Computed values

We ran r²SCAN on Ba2V2O7 in C2/m and found that its formation energy is -3.0 eV/atom.
We ran PET-OMat-S (machine-learned potential) on Ni₁₂Co₂TiZr in I4/mmm, no. 139 and found that its formation energy is -0.2 eV/atom.